* Hf2Ta3Nb2C7 in I4mm, #107: r2SCAN+SOC electronic density of states near the Fermi level (within about 0.4 eV) 0.287 states/eV per atom